- LaGaF6 (Fm-3m): r²SCAN + spin-orbit coupling split-off energy Δ<sub>so</sub> 0.032 eV, VB spin splitting 0.00 meV, valence-band spin-splitting strength α<sub>v</sub> 0.00 eV Å, spin splitting of the conduction band 0.00 meV, k-linear conduction-band spin-splitting coefficient 0.00 eV Å
- EuYAuTe<sub>3</sub> (Cmcm): HSE06 calculated band-gap energy 1.01 eV
- Na<sub>2</sub>Ni<sub>2</sub>B<sub>12</sub>O<sub>21</sub> (C2/c): r²SCAN+U minimum boron–oxygen bond distance d<sub>min</sub> 1.34 Å, minimum nickel–oxygen bond distance d<sub>min</sub> 1.99 Å, minimum sodium–oxygen bond distance d<sub>min</sub> 2.32 Å
- Rb4IO5 (I4): HSE06 largest magnitude of the magnetisation integrated over one O-centred atomic sphere 0.17 μ_B
- Na<sub>2</sub>NpHfN<sub>4</sub> (P2/m): r²SCAN single-crystal elastic constant C44 34.2 GPa, single-crystal elastic constant C55 37.8 GPa, single-crystal elastic constant C66 80.3 GPa, single-crystal elastic constant C15 2.5 GPa, single-crystal elastic constant C25 -8.5 GPa, single-crystal elastic constant C35 -3.2 GPa
- Ba<sub>2</sub>RhIrIn<sub>4</sub> (Amm2): r²SCAN density of states at the Fermi energy including spin-orbit interaction 0.46 per eV per atom
- KLiThTe<sub>3</sub> (P2<sub>1</sub>/m): r²SCAN+rVV10 principal component of the electric field gradient at the potassium site 0.45 ×10²¹ V/m², η<sub>Q</sub>(K) 0.57, K quadrupolar coupling constant C<sub>Q</sub> (absolute value) 0.655 MHz, K NQR frequency ν<sub>NQR</sub> (highest line) 0.345 MHz, principal component of the electric field gradient at the lithium site 0.035 ×10²¹ V/m², η<sub>Q</sub>(Li) 0.81
- La3In4 (Cmcm): r²SCAN first-neighbor distance r(In–In) 2.91 Å, minimum lanthanum–indium bond distance d<sub>min</sub> 3.27 Å